At the r2SCAN-D4/SMD//B3LYP-D4 level, the cleavage of the Ge–Si bond by aqueous NH2O⁻ in the GeH2(SiH3)-SiH3 cluster model of SiGe (3 further explicit waters, etchant at 1 mol/L, direct path with no adduct) (remark: this method missed its lab check; ωB97M-V's barriers for Ge and SiGe are far above those from measured etch rates) shows a Gibbs energy barrier at 25 °C (largest rise from the reactants or any minimum reached first) of 123.4 kJ/mol and a log10 of the Eyring rate per bond in s⁻¹ (25 °C, 1 mol/L of etchant) of -8.8. According to r2SCAN-D4/SMD//B3LYP-D4, Si–O bond cleavage in SiF3-OAs(OH)2 (a cluster model of As-doped oxide) by OH⁻ in aqueous solution (3 further explicit waters, etchant at 1 mol/L, associative path) (remark: this method missed its lab check) has a Gibbs energy barrier at 25 °C (largest rise from the reactants or any minimum reached first) of 53.9 kJ/mol and a log10 of the Eyring rate per bond in s⁻¹ (25 °C, 1 mol/L of etchant) of 3.4. At the LC-ωPBE-D3(BJ)/SMD//B3LYP-D4 level, Si-O scission by HF(aq) in Si(OH)3-OSn(OH)3 (Sn silicate cluster) (3 further explicit waters, etchant at 1 mol/L, associative path) (remark: this method missed its lab check; the metal has fewer neighbors than in many solids, so may react far more easily than its film; the metal may hold too few waters; forms with a further bridge, which can be much lower, were left out) shows a Gibbs energy barrier at 25 °C (largest rise from the reactants or any minimum reached first) of 63.8 kJ/mol and a log10 of the Eyring rate per bond in s⁻¹ (25 °C, 1 mol/L of etchant) of 1.6. According to ωB97M-V/C-PCM//B3LYP-D4, the aqueous hydrolysis of the silicon model compound Si(OH)3-SiH3 at the Si-Si bond (3 further explicit waters, in pure water, an alternative to the lowest path found, associative path) (remark: this method missed its lab check) has a Gibbs energy barrier at 25 °C (largest rise from the reactants or any minimum reached first) of 109.9 kJ/mol. At the ωB97M-V/C-PCM//B3LYP-D4 level, the aqueous cleavage of the Si-Si bond of SiH(SiH3)(OH)-SiH3 (a cluster model of silicon) by acid hydrolysis with H3O⁺ (3 further explicit waters, etchant at 1 mol/L, associative path) (remark: this method missed its lab check; probably too high, as the hydronium must stay beside the bond) shows a Gibbs energy barrier at 25 °C (largest rise from the reactants or any minimum reached first) of 171.2 kJ/mol and a log10 of the Eyring rate per bond in s⁻¹ (25 °C, 1 mol/L of etchant) of -17.2. At the ωB97M-V/C-PCM//B3LYP-D4 level, the aqueous-phase HCl attack that cleaves the Y–O bond of the Y-silicate model cluster Y(OH)2(H2O)-OSi(OH)3 (3 further explicit waters, etchant at 1 mol/L, its parts already together, a path on which the metal first binds the new group) (remark: this method missed its lab check; the metal has fewer neighbors than in many solids, so may react far more easily than its film; the metal may hold too few waters; ωB97M-V's barriers on metals are below measured ones; forms with a further bridge, which can be much lower, were left out) shows a Gibbs energy barrier at 25 °C (largest rise from the reactants or any minimum reached first) of 42.0 kJ/mol and a log10 of the Eyring rate per bond in s⁻¹ (25 °C, 1 mol/L of preassociated etchant) of 5.4. According to ωB97M-V/C-PCM//B3LYP-D4, the aqueous cleavage of the Si-H bond of Si-H on the dimer of a nine-atom cage cut from Si(100) and capped with H (a cluster model of silicon) by HF2⁻ (3 further explicit waters, etchant at 1 mol/L, an alternative to the lowest path found, direct path with no adduct) (remark: this method missed its lab check) has a Gibbs energy barrier at 25 °C (largest rise from the reactants or any minimum reached first) of 130.0 kJ/mol. According to PBE0-D3(BJ)/SMD//B3LYP-D4, the wet chemical oxidation of the Ge-Si bond in SiGe (cluster model Ge(SiH3)(OH)2-SiH3) by aqueous HOCl (3 further explicit waters, etchant at 1 mol/L, an alternative to the lowest path found, multistep oxidation) (remark: this method missed its lab check; ωB97M-V's barriers for Ge and SiGe are far above those from measured etch rates) has a Gibbs energy barrier at 25 °C (largest rise from the reactants or any minimum reached first) of 66.9 kJ/mol. At the ωB97M-V/SMD//B3LYP-D4 level, the aqueous cleavage of the Si-F bond of Si(OSiH3)3-F (a cluster model of fluorinated SiO2) by HO2⁻ (keeping its O-O bond) (3 further explicit waters, etchant at 1 mol/L, associative path) (remark: this method missed its lab check) shows a Gibbs energy barrier at 25 °C (largest rise from the reactants or any minimum reached first) of 26.7 kJ/mol and a log10 of the Eyring rate per bond in s⁻¹ (25 °C, 1 mol/L of etchant) of 8.1. According to LC-ωPBE-D3(BJ)/SMD//B3LYP-D4, nucleophilic cleavage of the Ge–O bond in GeH3-OH by aqueous F⁻ (3 further explicit waters, etchant at 1 mol/L, associative path) (remark: this method missed its lab check; rough, as its top isn't a saddle) has a Gibbs energy barrier at 25 °C (largest rise from the reactants or any minimum reached first) of 87.5 kJ/mol and a log10 of the Eyring rate per bond in s⁻¹ (25 °C, 1 mol/L of etchant) of -2.5. At the ωB97M-V/SMD//B3LYP-D4 level, the aqueous cleavage of the Sn-O bond of Sn(OH)2F-OSn(OH)3 (a cluster model of SnO2) by HF with H3O⁺ (3 further explicit waters, etchant at 1 mol/L, its parts already together, a path on which the metal first binds the new group) (remark: this method missed its lab check; the metal has fewer neighbors than in many solids, so may react far more easily than its film; the metal may hold too few waters; ωB97M-V's barriers on metals are below measured ones; forms with a further bridge, which can be much lower, were left out) shows a Gibbs energy barrier at 25 °C (largest rise from the reactants or any minimum reached first) of 65.6 kJ/mol and a log10 of the Eyring rate per bond in s⁻¹ (25 °C, 1 mol/L of preassociated etchant) of 1.3. According to ωB97M-V/C-PCM//B3LYP-D4, the aqueous cleavage of the Ge-H bond of GeH(GeH3)2-H (a cluster model of germanium) by water (helped by HF) (3 further explicit waters, etchant at 1 mol/L, direct path with no adduct) (remark: this method missed its lab check; ωB97M-V's barriers for Ge and SiGe are far above those from measured etch rates) has a Gibbs energy barrier at 25 °C (largest rise from the reactants or any minimum reached first) of 166.9 kJ/mol and a log10 of the Eyring rate per bond in s⁻¹ (25 °C, 1 mol/L of etchant) of -16.4. According to PBE0-D3(BJ)/SMD//B3LYP-D4, splitting of Si(OH)3–CH3 (a cluster mimicking low-k organosilica) at the Si–C bond by H3PO4 under aqueous conditions (3 further explicit waters, etchant at 1 mol/L, dissociative path) (remark: this method missed its lab check) has a Gibbs energy barrier at 25 °C (largest rise from the reactants or any minimum reached first) of 158.8 kJ/mol and a log10 of the Eyring rate per bond in s⁻¹ (25 °C, 1 mol/L of etchant) of -15.0. At the ωB97M-V/C-PCM//B3LYP-D4 level, aqueous-phase scission of the hafnium–oxygen bond in Hf(OH)3-OHf(OH)3 (a molecular model for HfO2) by the F⁻ ion (no further explicit waters, etchant at 1 mol/L, an alternative to the lowest path found, a path on which the metal first binds the new group) (remark: this method missed its lab check; the metal has fewer neighbors than in many solids, so may react far more easily than its film; the metal may hold too few waters; with so few waters the separated reactants lie too high, so the etchant seems too reactive; ωB97M-V's barriers on metals are below measured ones; forms with a further bridge, which can be much lower, were left out) shows a Gibbs energy barrier at 25 °C (largest rise from the reactants or any minimum reached first) of 135.0 kJ/mol. At the DLPNO-CCSD(T)/CBS//B3LYP-D4 plus ωB97M-V/SMD solvation level, the aqueous cleavage of the Si-B bond of SiH2(OH)-BH3⁻ (a cluster model of boron-doped silicon) by water (3 further explicit waters, in pure water, direct path with no adduct) (remark: this method missed its lab check) shows a Gibbs energy barrier at 25 °C (largest rise from the reactants or any minimum reached first) of 148.1 kJ/mol and a log10 of the Eyring rate per bond in s⁻¹ (25 °C, in pure water) of -13.1. At the r2SCAN-D4/SMD//B3LYP-D4 level, the aqueous cleavage of the Si-Ge bond of SiF3-GeH3 (a cluster model of SiGe) by water (3 further explicit waters, in pure water, associative path) (remark: this method missed its lab check; ωB97M-V's barriers for Ge and SiGe are far above those from measured etch rates) shows a Gibbs energy barrier at 25 °C (largest rise from the reactants or any minimum reached first) of 66.3 kJ/mol and a log10 of the Eyring rate per bond in s⁻¹ (25 °C, in pure water) of 1.2. According to r2SCAN-D4/SMD//B3LYP-D4, the aqueous cleavage of the Ge-H bond of Ge(OH)3-H by HF2⁻ (3 further explicit waters, etchant at 1 mol/L, associative path) (remark: this method missed its lab check; ωB97M-V's barriers for Ge and SiGe are far above those from measured etch rates) has a Gibbs energy barrier at 25 °C (largest rise from the reactants or any minimum reached first) of 87.7 kJ/mol and a log10 of the Eyring rate per bond in s⁻¹ (25 °C, 1 mol/L of etchant) of -2.6. At the ωB97M-V/C-PCM//B3LYP-D4 level, the cleavage of the Ge–O bond by aqueous HF2⁻ in the GeCl2(OH)-OGeH3 cluster model of GeO2 (3 further explicit waters, etchant at 1 mol/L, associative path) (remark: this method missed its lab check) shows a Gibbs energy barrier at 25 °C (largest rise from the reactants or any minimum reached first) of 31.0 kJ/mol and a log10 of the Eyring rate per bond in s⁻¹ (25 °C, 1 mol/L of etchant) of 7.4. At the PBE0-D3(BJ)/SMD//B3LYP-D4 level, the aqueous cleavage of the Si-N bond of Si(NH2)3-NHSiH3 (a cluster model of silicon nitride) by HO2⁻ (keeping its O-O bond) (3 further explicit waters, etchant at 1 mol/L, associative path) (remark: this method missed its lab check; ωB97M-V's Si-N barriers are far below those from measured etch rates) shows a Gibbs energy barrier at 25 °C (largest rise from the reactants or any minimum reached first) of 55.6 kJ/mol and a log10 of the Eyring rate per bond in s⁻¹ (25 °C, 1 mol/L of etchant) of 3.1. At the ωB97M-V/C-PCM//B3LYP-D4 level, the aqueous cleavage of the Si-N bond of Si(NHSiH3)2F-NHSiH3 (a cluster model of silicon nitride) by acid hydrolysis with H3O⁺ (3 further explicit waters, etchant at 1 mol/L, associative path) (remark: this method missed its lab check; ωB97M-V's Si-N barriers are far below those from measured etch rates) shows a Gibbs energy barrier at 25 °C (largest rise from the reactants or any minimum reached first) of 46.6 kJ/mol and a log10 of the Eyring rate per bond in s⁻¹ (25 °C, 1 mol/L of etchant) of 4.6. At the PBE0-D3(BJ)/SMD//B3LYP-D4 level, the aqueous wet-etch step in which two HF together break the In-O bond of the In2O3 model In(OH)2(H2O)-OIn(OH)2(H2O) (3 further explicit waters, etchant at 1 mol/L, its parts already together, an alternative to the lowest path found, a path on which the metal first binds the new group) (remark: this method missed its lab check; the metal has fewer neighbors than in many solids, so may react far more easily than its film; the metal may hold too few waters; ωB97M-V's barriers on metals are below measured ones; forms with a further bridge, which can be much lower, were left out) shows a Gibbs energy barrier at 25 °C (largest rise from the reactants or any minimum reached first) of 35.6 kJ/mol. At the DLPNO-CCSD(T)/CBS//B3LYP-D4 plus ωB97M-V/SMD solvation level, acid hydrolysis of the Si–N bond in the silicon nitride cluster model Si(OH)3-NH2 by H3O⁺ in aqueous solution (2 further explicit waters, etchant at 1 mol/L, associative path) (remark: this method missed its lab check; ωB97M-V's Si-N barriers are far below those from measured etch rates) shows a Gibbs energy barrier at 25 °C (largest rise from the reactants or any minimum reached first) of 37.3 kJ/mol and a log10 of the Eyring rate per bond in s⁻¹ (25 °C, 1 mol/L of etchant) of 6.3. According to ωB97M-V/SMD//B3LYP-D4, the aqueous oxidation of the Si-C bond of Si(OH)3-CH2SiH3 (a cluster model of SiC or SiCO) by HO2⁻ (3 further explicit waters, etchant at 1 mol/L, multistep oxidation) (remark: this method missed its lab check; probably too high, as this functional overestimates saddles with a long O-O bond) has a Gibbs energy barrier at 25 °C (largest rise from the reactants or any minimum reached first) of 125.3 kJ/mol, a log10 of the Eyring rate per bond in s⁻¹ (25 °C, 1 mol/L of etchant) of -9.2 and a log10 of the second-order Eyring rate constant per bond in L mol⁻¹ s⁻¹ (25 °C, dilute limit) of -7.3. According to PBE0-D3(BJ)/SMD//B3LYP-D4, aqueous-phase Si–C bond cleavage by H2O in a SiF3-CH3 cluster model of low-k organosilicate glass (4 further explicit waters, in pure water, an alternative to the lowest path found, associative path) (remark: this method missed its lab check) has a Gibbs energy barrier at 25 °C (largest rise from the reactants or any minimum reached first) of 150.2 kJ/mol.